Calculated properties

Ta₄CN₃ [Fmm2] / PBE (remark: doubtful: it includes the strain energy of another functional's geometry) / energy of mixing from TaC and TaN in the P-6m2 structure -33.53 meV/atom